DFT results

[DFT (r2SCAN)] Zr6PdIn [I4/mmm]: minimum Zr–In interatomic distance = 3.05 Å, minimum Zr–Pd interatomic distance = 3.05 Å, first-neighbor distance r(Zr–Zr) = 3.17 Å
[DFT (r2SCAN)] LiTlMoO4 [Cm]: minimum Mo–O interatomic distance = 1.76 Å, minimum Li–O interatomic distance = 1.92 Å, minimum Tl–O interatomic distance = 2.61 Å
[hybrid DFT (HSE06)] LiIn2S3Br [R-3m]: computed minimum direct band gap = 2.72 eV, computed electronic band gap Eg with SOC included = 2.72 eV
[DFT (r2SCAN)] Pr2Zn6Ge3 [P-62m]: Vzz at the Ge nucleus = 3.46 ×10²¹ V/m², asymmetry parameter η of the Ge EFG tensor = 0.28, absolute value of the nuclear quadrupole coupling constant of germanium = 16.4 MHz, highest NQR transition frequency for Ge = 2.71 MHz
[r2SCAN+U] SrCoF6 [R-3]: mean atomic spin moment of cobalt including its induced spin density = 1 Bohr magnetons
[r2SCAN+rVV10] CaTi4Te8 [R-3m]: minimum Ti–Te interatomic distance = 2.75 Å, minimum Ca–Te interatomic distance = 3.06 Å
[DFT (r2SCAN)] FeSi3 [P21/m]: formation energy from the elements = -0.1 eV per atom
[DFT (r2SCAN)] Zr3NiAl2N [Fd-3m]: minimum Zr–N interatomic distance = 2.26 Å, minimum Ni–Al interatomic distance = 2.57 Å
[DFT (r2SCAN)] CaY4S6 [Cmcm]: dip position in the reflection spectrum = 520 nm, reflectance at the dip = 7 %
[r2SCAN+U] Na4FeRhO6 [C2]: saturation magnetic polarisation Js = 0.26 T, Fermi-level spin polarization = 100 %
[DFT (r2SCAN)] La3BiO4Se3 [Amm2]: splitting of the top two valence bands = 0.06 eV
[DFT (r2SCAN)] La3Al2Ge2 [Immm]: mean atoms-in-molecules (AIM) charge on La = 1.25 e, mean atoms-in-molecules (AIM) charge on Al = 0.24 e, mean atoms-in-molecules (AIM) charge on Ge = -2.11 e